When Al4BN4Sb (R3m) (at 1 GPa) is calculated with LDA, the theoretical energy gap is 0.00 eV.
When MnTl12 (Im-3) is calculated with SevenNet-l3i5 (machine-learned potential), the volume per atom is 30.6 Å3/atom.
We ran BEEF-vdW on Sc2Co9Ga (P4/mmm) and found that its volume per atom is 12.6 Å3/atom.
When Sn2HfO4 (P4_2/mbc) is calculated with r²SCAN+D3(BJ)-ATM, the volume per atom is 17.0 Å3/atom.
When PbAg2SnS4 (I222) is calculated with PET-OMAD-S (machine-learned potential) (remark: doubtful: it relaxed to a cell whose proportions differ from the given one's by over 8%), the wavenumber of the lowest-lying optical phonon at the Brillouin zone centre (negative if imaginary) is -41.16 cm-1.
We ran r2SCAN on SrMgPt4Sn2 (R-3m) (+1.5% uniaxial strain along [0001], other dimensions held) and found that its average distance from each atom to its closest neighbor is 2.727 Å, its distance from strontium to the closest atom in its first coordination shell is 3.337 Å and its maximum first-shell Sr–neighbour separation r_max is 3.869 Å.
When SnIn2GeP4 (Fmm2) is calculated with LAK (remark: doubtful: it includes the strain energy of another functional's geometry), the ΔH_f is -0.11 eV atom⁻¹.
When Co5Mo3 (P4/mmm) is calculated with EAM (force field) (remark: not the ground state; doubtful: it relaxed to a cell whose proportions differ from the given one's by over 8%), the stiffness matrix element C44 is 100.6 GPa and the Hill-averaged Poisson ratio is 0.333.
We ran MACE-MPA-0 (machine-learned potential) on Na2Nb2Se3Te (P3m1) (remark: without LO-TO splitting) and found that its highest phonon wavenumber at q = 0 (without LO–TO splitting) is 275 cm-1.
We ran r²SCAN+rVV10 on CuZnBi (Cmcm) and found that its a-axis length is 3.224 Å, its unit-cell edge length b is 19.31 Å, its density is 9.274 g/cm^3 and its average distance from each atom to its closest neighbor is 2.638 Å.
When NaS (Cmce) (+0.75% shear strain between [100] and [010]) is calculated with PBEsol (remark: doubtful: it relaxed to a cell whose proportions differ from the given one's by over 8%), the average electron effective mass is 0.56 m_e.
When NbSeSH (R3m) (-1.5% uniaxial strain along [11-20]) is calculated with rVV10 (remark: doubtful), the average electron effective mass is 0.72 m_e.
We ran PBEsol on PdCu2Te6 (P-31m) and found that its volume per atom is 23.1 Å3/atom.
We ran PET-OMat-S (machine-learned potential) on Ba2P2O5 (P4/mmm) (remark: without LO-TO splitting) and found that its highest phonon wavenumber at q = 0 (without LO–TO splitting) is 508 cm-1.
We ran r²SCAN+D3(BJ) on Pd3Cu7 (C2/m) (+2.4% uniaxial strain along [001]) and found that its volume per atom is 12.4 Å3/atom.
We ran PET-OMat-S (machine-learned potential) on TaWN2 (P-6m2) (-3.6% biaxial strain in the (0001) plane, other dimensions held) and found that its E_strained − E_unstrained is 72.27 meV/atom and its average in-plane normal stress (+ tensile, − compressive) is -32.61 GPa.
When MgZr2N (C2/m) is calculated with MS0 (remark: doubtful), the ΔH_f is -0.93 eV atom⁻¹.
When B4P3Bi (Amm2) is calculated with r2SCAN, the density is 5.255 g/cm^3, the average distance from each atom to its closest neighbor is 1.999 Å, the a-axis length is 3.361 Å, the unit-cell edge length b is 6.766 Å, the lattice parameter c is 9.592 Å and the mean distance d_avg of the 4 nearest atoms from the Bi site is 2.230 Å.
When MgHF (Ima2) is calculated with PBEsol, the energy relative to the Pmn21 ordering is 0.701 meV/atom.
We ran r2SCAN on Ba2VInAl2S8 (P-42m) (remark: doubtful) and found that its hole eff. mass (directional harmonic avg.) is 1.442 m_e.
When MoAu2 (P6/mmm) is calculated with WC, the density of states within about 0.2 eV of the Fermi energy is 1.185 states/eV per atom, the Fermi velocity averaged over the Fermi surface is 2.769 10⁵ m/s, the largest on-site spin moment is 0.046 μB and the spin polarisation of the electronic states near the Fermi level is 10.64 %.
When Ta2Cu (Fmmm) is calculated with r2SCAN, the density of states within about 0.2 eV of the Fermi energy is 0.709 states/eV per atom and the Fermi velocity averaged over the Fermi surface is 4.862 10⁵ m/s.
When Cu3AsSe3 (R3c) is calculated with optB88-vdW (remark: doubtful: it includes the strain energy of another functional's geometry), the ΔH_f is -0.04 eV atom⁻¹. When Cu3AsSe3 (phase not stated) is measured, the formation enthalpy is -151.5 kJ/mol (298 K, EMF).
We ran PBEsol on MgSc2ZrO6 (R3) (remark: doubtful: two programs disagree under PBEsol) and found that its average electron effective mass is 2.06 m_e.